First-principles data

Task: estimate the DFT (PBEsol) result for MnFePd2 in I4/mmm, #139 (remark: not the ground state; doubtful: it relaxed to a cell whose proportions differ from the given one's by over 8%).
Answer: formation energy -0.01 eV per atom

Task: estimate the optB88-vdW result for ZrPdNiAl in P-6m2, #187 (remark: doubtful: it includes the strain energy of another functional's geometry).
Answer: formation energy -0.72 eV per atom

Task: estimate the AM05 result for LiTaO2 in P3m1, #156 (ordered, space group P3m1, 38% unlike pairs) (remark: doubtful: it includes the strain energy of another functional's geometry).
Answer: formation energy -2.18 eV per atom

Task: estimate the LAK result for KAuSe2 in P4/mbm.
Answer: formation energy -0.71 eV per atom

Q: What does DFT (PBEsol) give for Cs2LiFeC6N6 in Fm-3m, #225?
A: The formation energy is -0.13 eV per atom.

Task: estimate the DFT (r2SCAN) result for ordered Ge0.5Sn0.5ZrC in I-4m2, #119.
Answer: formation energy 0.25 eV per atom

Task: estimate the DFT (PBEsol) result for K2TeI6 in I4/m.
Answer: formation energy -0.95 eV per atom

Q: What does TM give for tungsten trisulfide in Pm-3m, #221?
A: The formation energy is 0.05 eV per atom.